{"formula": "anatase TiO2", "sg": "I41/amd", "case": "Al on Ti's site next to interstitial H, charge 0, C1 symmetry", "xc": "PBEsol at r²SCAN's lattice", "hydrogen–oxygen bond distance in the defect center [angstrom]": 0.990, "d(H···O) from the defect H to the closest acceptor it faces [angstrom]": 2.075, "average Al–O bond length over 5 bonds to the defect Al [angstrom]": 1.902}
{"formula": "2H-MoS2", "sg": "P63/mmc", "case": "O on S's site next to interstitial H, 2H polytype, at the measured lattice, charge +1, C3v symmetry", "xc": "RPBE", "hydrogen–oxygen bond distance in the defect center [angstrom]": 0.979}
{"formula": "monoclinic zirconia", "case": "H–O complex (H_i–O_i), charge state +1, 3-fold coordinated O site, C1 symmetry", "xc": "HSE06 at r²SCAN's lattice", "hydrogen–oxygen bond distance in the defect center [angstrom]": 0.971, "d(H···O) from the defect H to the closest acceptor it faces [angstrom]": 1.895, "d(O–O) at the defect [angstrom]": 1.452}
{"formula": "monoclinic hafnium oxide", "sg": "P21/c", "case": "In–H complex (In_Hf–H_i), defect charge 0, C1 point symmetry", "xc": "HSE06 at r²SCAN's lattice", "hydrogen–oxygen bond distance in the defect center [angstrom]": 0.971, "d(H···O) from the defect H to the closest acceptor it faces [angstrom]": 1.985}
{"formula": "alpha-quartz silica", "case": "Mg–H complex (Mg_Si–H_i), defect charge -1, C1 point symmetry", "xc": "HSE06 at r²SCAN's lattice", "H–O bond length at the defect (72-site supercell, single k-point) [angstrom]": 0.970, "d(H···O) to the closest acceptor faced by the defect H (72-site supercell, 1 k-point) [angstrom]": 2.309}
{"formula": "beta-Ga2O3", "sg": "C2/m", "case": "C on O's site next to interstitial H, charge +1, at a 3-fold site of O, C1 symmetry", "xc": "HSE06 at r²SCAN's lattice", "H–O bond length at the defect (80-site supercell, single k-point) [angstrom]": 1.034, "d(H···O) to the closest acceptor faced by the defect H (80-site supercell, 1 k-point) [angstrom]": 1.448, "C–O bond length at the defect (80-site supercell, single k-point) [angstrom]": 1.571}
{"formula": "cuprite cuprous oxide", "case": "H–H complex (H_i–H_i), defect charge 0, C1 point symmetry", "xc": "r²SCAN", "remark": "the structure may be metastable in r2SCAN; the defect has a further local mode, which wasn't calculated", "hydrogen–oxygen bond distance in the defect center [angstrom]": 0.980, "average H–Cu distance over 2 Cu neighbors of the defect H atom closest to Cu [angstrom]": 1.574, "total spin magnetic moment [μB]": 0}
{"formula": "HZO", "sg": "Pc", "case": "Al–H complex (Al_Hf–H_i), polar o-phase, Hf/Zr on alternating (001) planes, q = 0, defect point group C1", "xc": "PBEsol at r²SCAN's lattice", "hydrogen–oxygen bond distance in the defect center [angstrom]": 0.998, "d(H···O) from the defect H to the closest acceptor it faces [angstrom]": 1.796, "average Al–O bond length over 3 bonds to the defect Al [angstrom]": 1.921}